{"formula": "SiH2F2(ads) → SiHF2(ads) + H(ads) on the W(110) surface", "xc": "r2SCAN+rVV10//rev-vdW-DF2", "remark": "not checked against measurements", "reaction energy with each species adsorbed separately [eV]": -0.21}
{"formula": "Cl-covered Si(001)-2×1", "case": "reaction SiH4(g) + Cl* → H* + SiH3Cl(g) (exchange with a surface group; the two bonds swap partners) at a surface Si atom, 2.36 nm² cell", "xc": "HSE06-D3(BJ)//r2SCAN+rVV10", "remark": "not checked against measurements; includes a rearrangement after desorption", "Ea,overall incl. desorption (largest energy increase from any state to a later one) [eV]": 1.53}
{"formula": "the gas-phase dissociation GeH2(OMe)⁻ → GeH(OMe) + H⁻", "xc": "ωB97M-V//ωB97X-D3(BJ)", "remark": "not checked against measurements", "reaction energy for dissociation at 0 K [eV]": 2.79}
{"formula": "the reaction SiH(CH3)3* → Si(CH3)3* + H* on Ir(111)", "xc": "harmonic transition-state theory on r2SCAN+rVV10//rev-vdW-DF2", "remark": "the same calculation in rev-vdW-DF2 missed its lab check on barriers; the path may rise further; it probably has a faster way to split; only an estimate, as no saddle converged", "log10 of the forward rate constant in s⁻¹ at 200 °C": 10.6, "log10 of the forward rate constant in s⁻¹ at 300 °C": 10.9, "log10 of the forward rate constant in s⁻¹ at 400 °C": 11.1, "log10 of the reverse reaction rate per site in s⁻¹ at unit coverages and 300 °C": -2.5, "log10 γ at 300 °C, γ = reaction probability per gas-surface collision": -0.1}
{"formula": "an O vacancy near the interface of orthorhombic Hf0.5Zr0.5O2(100) on amorphous SiO2", "case": "1.8 Å into the amorphous SiO2 from interface 1, total charge 0, reaction: Si-Si + a free H atom → Si• + H-Si, or a bridge of H", "xc": "DFT (r2SCAN)", "remark": "one path at one site in one model; an end point may not be fully relaxed; may include a change elsewhere in the stack; more than one step, with one saddle converged; not checked against measurements", "energy barrier from the initial state to the transition state [eV]": 0.04}
{"formula": "an adlayer of atomic N on Si/Ti-terminated C54-TiSi2(131) (axes a < b < c)", "case": "1.11 nm² cell", "xc": "RPBE//rev-vdW-DF2", "remark": "not checked against measurements; lies above a mixture of thinner and denser layers in rev-vdW-DF2", "average formation energy per adsorbed species at 5.4 per square nanometre, relative to N2 in the gas phase [eV]": -0.81}
{"formula": "polar orthorhombic (Pca21) HfO2 with Nb on 6.25% of the cation sites and N on 3.12% of the anion sites", "case": "stress-free, one quasi-random Hf30Nb2O62N2 cell, single domain, axis 1 the long one and 3 along the polarization as counted from fluorite", "xc": "r2SCAN+rVV10", "remark": "not checked against measurements", "C44 [GPa]": 98, "C55 [GPa]": 97, "C66 [GPa]": 138}
{"formula": "4H-SiC (P63mc) doped with bismuth to 3.0×10²¹ cm⁻³ (6.25% of the carbon sites)", "case": "periodic array of neutral dopants, site beside 4 Si (hexagonal), at the undoped r2SCAN lattice, site symmetry 3m, no spin-orbit coupling", "xc": "TASK on r2SCAN geometries", "remark": "not checked against measurements; another form is close in energy, and other methods may prefer it; the valence band edge is ill-defined", "computed mean energy of the lowest minority-spin impurity band in the gap (above the valence band edge) [eV]": 0.41, "computed bottom of the lowest minority-spin impurity band in the gap (above the valence band edge) [eV]": 0.01, "computed top of the lowest minority-spin impurity band in the gap (above the valence band edge) [eV]": 0.93, "degree of occupation of the lowest minority-spin impurity band in the forbidden gap [%]": 100, "share on Bi of the lowest minority-spin impurity band in the gap [%]": 31, "projection of the lowest minority-spin in-gap impurity band onto the atoms adjacent to Bi [%]": 18}
{"formula": "gas-phase dissociation SnH2(NMe3) → SnH(NMe3) + H", "xc": "ωB97M-V//ωB97X-D3(BJ)", "remark": "not checked against measurements", "D_0 [eV]": 2.79}
{"formula": "oxygen-deficient La-doped rutile TiO2 (2 Ti-site La and 1 O vacancy in 8 f.u.)", "case": "lowest arrangement found, stress-free, space group P1, the ideal rutile cell's axes a ≤ b", "xc": "PBEsol on r2SCAN+rVV10 geometries", "remark": "not checked against measurements; the rutile cell is probably only metastable; the rutile cell is partly reconstructed", "average Born effective charge of O along the a axis [e]": -2.44, "mean Born charge of oxygen in the b direction [e]": -2.51, "average dynamical effective charge of oxygen in the c direction [e]": -2.83}
{"formula": "a-Al2O3 (7.2 OH/nm²)", "case": "reaction OH* + BuPO3H2 → O2P(OH)Bu* + H2O (BuPO3H2 = butylphosphonic acid), 1.11 nm² cell", "xc": "HSE06-D3(BJ)//r2SCAN+rVV10", "remark": "not checked against measurements; one patch of a glass that a learned potential made; other bonds change too; the path is probably at a poor site; the slab has a lower form", "ΔE, separated reactants → adsorbed products [eV]": -1.68, "ΔE, separated reactants → separated products [eV]": -0.65, "gaseous product desorption energy [eV]": 1.03}
{"formula": "Cu3Al", "sg": "Pmmn, no. 59", "case": "Cu-on-Al antisite defect, with the a axis shorter than b", "xc": "PBEsol + dilute-defect thermodynamics", "remark": "not checked against measurements", "effective defect formation energy in the stoichiometric compound at low temperature [eV]": 0.39}
{"formula": "gaseous CH3CHF", "case": "name: 1-fluoroethyl radical", "xc": "CCSD(T)//ωB97X-D3(BJ)", "adiabatic ionization potential [eV]": 7.89, "EA_adiab [eV]": 0.09}
{"formula": "gas-phase dissociation HfCl3(NEtMe)⁺ → HfCl3 + NEtMe⁺ (rearranged)", "xc": "ωB97M-V//ωB97X-D3(BJ)", "remark": "not checked against measurements", "reaction energy for dissociation at 0 K [eV]": 0.97}
{"formula": "aqueous cleavage of the Si-C bond of SiF-CH2 at a corner of the cage Si4(CH2)6, whose other corners bear H (a cluster model of SiC) by HF", "case": "3 further explicit waters, etchant at 1 mol/L, associative path", "xc": "ωB97M-V/SMD//B3LYP-D4", "remark": "this method missed its lab check", "Δ‡G at 25 °C (greatest increase from the reactants or any preceding local minimum) [kJ/mol]": 175.0, "common logarithm of the transition-state theory (TST) rate per bond per second in 1 molar etchant at 25 °C": -17.9, "log k2 (Eyring, per bond, k2 in M⁻¹ s⁻¹, 25 °C, infinite dilution)": -17.9}
{"formula": "InGaZnO4 in a low-density amorphous state at 5.53 g/cm³", "case": "O atom (bonded to 3 Ga; 2.78 Å from the defect) at an O vacancy (charge 0; the missing O was bonded to 1 Ga and 3 Zn; nearest metals Zn at 1.7 Å, Ga at 1.8 Å, Zn at 2.2 Å, Zn at 3.3 Å and Zn at 3.5 Å)", "xc": "DFT (r2SCAN)", "remark": "such values missed their lab check; a learned potential made the glass", "¹⁷O NMR quadrupolar coupling parameter C_Q [MHz]": 4.65, "EFG asymmetry parameter η": 0.78}